DFT results

Formula & System & Theory & Remark & Result \\
\hline
amorphous In-Zn-O with In:Zn = 1:1 & O atom (of those within 4 Å) whose 1s level changes most at an O vacancy (charge +2) & LAK with a full core hole on r²SCAN geometries & such values missed their lab check; a learned potential made the glass; some sites aren't minima in HSE06; some sites include a lasting rearrangement of the glass & O K-edge XANES onset at 0.25 Mb (mean of the 8 sites with 3 In and 1 Zn nearest neighbours, broadened by 1 eV, energy scale aligned to the measured ZnO peak) 531.32 eV; O K-edge XANES onset at 0.25 Mb (mean of the 6 sites with 1 In and 3 Zn nearest neighbours, broadened by 1 eV, energy scale aligned to the measured ZnO peak) 531.42 eV; center of gravity of the O K-edge absorption from 528 to 548 eV (mean of 32 sites, 1 eV broadening, energy scale calibrated to the measured ZnO peak) 538.25 eV; lowest O K-edge XAS centroid among 32 sites (528–548 eV window, 1 eV broadening, aligned to the experimental peak of ZnO) 537.67 eV; normalized first moment of the O K-edge XAS over 528–548 eV (1 eV broadening, energy axis aligned to the experimental ZnO peak, highest of 32 sites) 538.72 eV; 1-sigma spread of the intensity-weighted mean energy of the O K-edge absorption over 32 sites 0.26 eV \\
amorphous In-Ga-Zn oxide (In:Ga:Zn = 3:1:1) & O atom (neighbours Ga at 1.88 Å (which has 5 O), Ga at 2.00 Å (5 O), In at 2.17 Å (6 O)), defect-free, quenched sample 5, 1 eV broadening, energy scale calibrated to ZnO's measured peak & r²SCAN with a full core hole & such values missed their lab check; a learned potential made the glass & E$_{onset}$ (O K-edge, σ = 0.25 Mb) 531.95 eV; centre of gravity of the oxygen K-edge X-ray absorption spectrum over 528–548 eV 538.20 eV; energy position of peak 1 of 2 in the O K-edge X-ray absorption near-edge structure 534.1 eV; energy of the 2nd of 2 peaks in the O K-edge XANES 538.2 eV \\